DFT results

Task: estimate the GFN1-xTB (tight binding) result for the neutral Ge vacancy (site 1 of 2) in Si4CGe3 (space group #25) (32-atom cell).
Answer: calculated electronic gap between occupied and empty levels 0.000 eV